Calculated properties

DFT-r2SCAN run on γ-CaSO4 (space group P6422, #181), neutral S-site vacancy, 54 atoms per supercell, pure elements as reference finished: defect formation energy = 9.74 eV
DFT-PBEsol run on PtRhMnMg, film with its surfaces parallel to the (110) planes, about 9 Å thick, with lithium in place of the outermost magnesium finished: spin polarisation near the Fermi level = 36.76 %, largest spin moment on one atom = 3.853 μB
r2SCAN+D4+SOC run on Rb2K2BeAs2 (space group R-3m) (remark: doubtful) finished: hole mass (harmonic mean over directions) = 1.919 m_e
r2SCAN+D3(BJ) run on WNb2TaS8 (space group Pmm2, #25), substitutional Br impurity at the S site (next to 1 Nb and 2 Ta), 1/16 substitution finished: density of states within about 0.4 eV of the Fermi level = 0.400 states/eV per atom